r2SCAN meta-GGA predicts that PdNi2La6 (space group Immm) has a ρ × λ (worst axis) of 53.9 ×10⁻¹⁶ Ω m².
r2SCAN meta-GGA predicts that PdNiSr2P2 (space group P-6m2) has a ρ × λ (worst axis) of 434 ×10⁻¹⁶ Ω m² and a transport spin polarisation of -3 %.
r2SCAN meta-GGA gives In2Pd4La3 (space group C2/m) a ρ × λ (worst axis) of 26.4 ×10⁻¹⁶ Ω m².
r2SCAN meta-GGA gives MgLaCa (space group I4mm) a ρ × λ (worst axis) of 53.4 ×10⁻¹⁶ Ω m².